DFT results

Ac1 Hg1 I1 O6 (P312, trigonal), +3% (10-10) biaxial strain by rVV10 → energy difference ΔE with respect to the unstrained lattice 9.066 meV atom⁻¹, average in-plane stress (tensile positive) 3.033 GPa
Al2 In1 (R-3m, rhombohedral) by MACE-MPA-0 (machine-learned potential) → single-crystal elastic constant C44 8.85 GPa, polycrystalline Poisson's ratio ν (Hill average) 0.436, polycrystalline longitudinal sound velocity 3.574 km s⁻¹, polycrystalline transverse sound velocity 1.201 km s⁻¹, Θ_D (elastic) 141.6 K
Ca2 In2 La4 O1 S1 (I4/mmm, tetragonal) by MACE-MPA-0 (machine-learned potential) → G_Hill 26.55 GPa, Young's modulus (Voigt–Reuss–Hill average) 68.10 GPa, highest Gamma-point phonon wavenumber of the calculated cell 303.7 cm-1, polycrystalline Poisson's ratio ν (Hill average) 0.283, polycrystalline longitudinal sound velocity 4.054 km s⁻¹, polycrystalline transverse sound velocity 2.232 km s⁻¹
Ag4 Cu1 Rh1 (I422, tetragonal) by DFT (r2SCAN) (remark: without LO-TO splitting) → highest-frequency Γ mode without LO–TO splitting 283 cm-1